First-principles data

Task: estimate the hybrid DFT (HSE06) result for TlCuAsBr6 in C2.
Answer: computed lowest direct bandgap 1.60 eV

Task: estimate the r2SCAN+rVV10 result for sodium calcium titanium arsenide (Na4Ca2TiAs4) in Cc.
Answer: zz component of the Ti electric-field-gradient tensor in its principal axis system 0.94 ×10²¹ V/m², η of the EFG at Ti 0.91, Ti quadrupolar coupling magnitude 5.64 MHz and highest nuclear quadrupole resonance frequency of titanium 1.10 MHz